First-principles data

Calculations on the third transition state in the aqueous cleavage of the Ga-O bond of [Ga(OH)3-OSi(OH)3]⁻ (a cluster model of a silicate of Ga) by H2O2 (keeping its O-O bond) (3 further explicit waters, etchant at 1 mol/L, a path on which the metal first binds the new group; at this point: Ga-O breaks) with ωB97M-V/SMD//B3LYP-D4 yield a Ga-O Wiberg bond order (bond to the leaving group) of 0.13, an intrinsic atomic orbital charge on the central Ga of 1.32 e and an intrinsic atomic orbital charge on the leaving O of -0.89 e.
Calculations on the removal of one surface atom as TiO(g) on clean TiN(100) surface after uptake of 2.8 O atoms/nm² (periodic surface cell, 0.71 nm² in area) with RPBE//r2SCAN+rVV10 (remark: not checked against measurements; a rebuilt layer, which a real surface needn't reach; an upper bound) yield a removal energy (at the easiest site found, with any ligands taken from the surface) of 5.98 eV.
With RPBE ΔSCF on r2SCAN+rVV10 geometries, we obtain for a surface Ir atom (bonded to 9 Ir, and to N of the adsorbate; 0.1 Å above the adsorbate-free surface's top heavy atom; one of 3 alike) beside the adsorbed product of the step NMe2* → NMe* + CH3* (earlier: NMe2 is adsorbed alone) on bare Ir(111) (coverage 0.98 per nm²) (remark: its lab check passed, but had no case like this; the product may have lower forms) a core-level Ir 4f7/2 binding energy (from the Fermi level, calibrated to one measured line) of 60.59 eV and a core-level Ir 4f7/2 binding-energy shift (relative to the substrate's own line) of -0.22 eV.
Calculations on the gas-phase dissociative electron attachment e⁻ + SiH2Ph → SiH2⁻ + Ph with ωB97M-V//ωB97X-D3(BJ) (remark: not checked against measurements) yield a thermochemical threshold energy at 0 K of 2.18 eV.
Calculations on the electron-induced dipolar dissociation of gaseous CH₃Cl into Cl⁻ and CH₃⁺ with CCSD(T)//ωB97X-D3(BJ) (remark: not checked against measurements) yield a thermochemical threshold energy at 0 K of 9.78 eV.
With PBE0-D3(BJ)//ωB97X-D3(BJ), we obtain for the electron-induced dipolar dissociation of gaseous RuCl₂(OH) into Cl⁻ and RuCl(OH)⁺ (remark: not checked against measurements; a ground state's spin is unsure) a thermochemical threshold energy at 0 K of 8.27 eV.
Calculations on an O atom (neighbours In at 2.07 Å (which has 5 O), In at 2.11 Å (5 O), In at 2.14 Å (6 O)) in In₂O₃ (amorphous) (pristine, quenched model 3, 1 eV broadening, energies calibrated against the measured ZnO peak) with r2SCAN with a full core hole (remark: such values missed their lab check; a learned potential made the glass) yield an onset of the O K-edge absorption (where the cross-section reaches 0.25 Mb) of 531.33 eV, a centroid of the O K-edge absorption (over 528 to 548 eV) of 538.38 eV, a peak energy of the O K-edge absorption (1st of 3 peaks) of 533.2 eV, a peak energy of the O K-edge absorption (2nd of 3 peaks) of 535.6 eV and a peak energy of the O K-edge absorption (3rd of 3 peaks) of 540.0 eV.
With r2SCAN + T-matrix and Boltzmann transport, we obtain for a Niᵢ center in m-HfO₂ (q = +2, defect density 1×10²⁰ cm⁻³, without phonon-carrier scattering, orientational average) (remark: this method missed its lab check on dopants that give free carriers; the defect's scattering is probably a little low; the host's anharmonic force constants fit less well than usual) a lattice thermal conductivity at 300 K (with only the defect's force-constant change, as if it had no mass) of 11.3 W/(m K).
Calculations on an O vacancy with added 2 H near the interface of amorphous Al2O3 on amorphous InGa3Zn2O8 (0.3 Å into the amorphous InGa3Zn2O8 from interface 1) with DFT-HSE06 (remark: one site in one model; includes a wider rearrangement of the stack; a lower structure may be missing; not checked against measurements) yield a binding energy (positive if bound) relative to 2 free H atoms (charge +2 before and after) of 4.63 eV and a binding energy (positive if bound) relative to 2 free H atoms (Fermi level at the CBM of amorphous InGa3Zn2O8) of 4.63 eV.
With RPBE on r2SCAN geometries, we obtain for migration of the Co interstitial in HfN (Fm3̄m) (remark: not checked against measurements) a migration barrier (in all three dimensions) of 0.53 eV, a solution energy at the highest saddle (against bulk Co) of 6.59 eV, an energy of the true interstitial above the lowest form, where it takes a host atom's site of 0.44 eV and a migration barrier as a true interstitial, never resting on a host atom's site of 0.10 eV.
Calculations on the recoil ejection of SiH from the surface of Si(100)-(2×1):H with one H per dimer Si atom (SiH with 3 Si-Si bonds to the surface given a translational kick straight out along the normal, its Si starting 1.39 Å under the highest atom, in a 1.18 nm² cell at 0 K) with PBEsol on r2SCAN geometries (remark: the same calculation in r2SCAN missed its lab check on differences between elements' cohesive energies) yield a frozen-atom removal energy (to take neutral SiH far away with every atom frozen) of 7.16 eV.
Calculations on the gas-phase fragmentation of precursor ion C₂F₅Br⁺ to product ion CF₂Br⁺ and neutral CF₃ (parent molecule: bromopentafluoroethane) with ωB97M-V//ωB97X-D3(BJ) (remark: not checked against measurements) yield a dissociation energy at 0 K of 1.02 eV.